Calculated properties

Calculations on the reaction BHN(C(CH3)(NCH3))(CH3)* → Me-amd* + BH* on Ru(10-11) (Me-amd: N,N'-dimethylacetamidinate) with optB88-vdW//rev-vdW-DF2 (remark: the same calculation in rev-vdW-DF2 missed its lab check) yield an activation energy (Ea) relative to the adsorbed reactant state of 1.00 eV. Calculations on the reaction CHCHCCHCO* → CHCHCCHC* + O* on Ir(100) with r2SCAN+rVV10//rev-vdW-DF2 (remark: the same calculation in rev-vdW-DF2 missed its lab check) yield an activation energy (Ea) relative to the adsorbed reactant state of 1.09 eV.